cubic CaIn6Sn (#225) by r2SCAN => mean absorption cross section per unit volume of a small sphere in water at wavelengths from 700 to 1350 nm 1.3 μm² per μm³, mean absorption cross section per unit volume of a small sphere in water at wavelengths from 400 to 700 nm 5.3 μm² per μm³
tetragonal BrH4I3Sr4 (#99) by r2SCAN+rVV10 => heat of formation -1.4 eV/atom
tetragonal Nb2O5 (#141) by r2SCAN with independent particles and HSE06's gap, at 589 nm => birefringence at 589 nm (if below the direct band gap) 0.220, refractive index at 589 nm (for photon energies below the direct gap) 2.37
monoclinic La2MgO6Zr (#12) by r2SCAN => density 6.14 g/cc, cohesive energy of the solid 6.82 eV/atom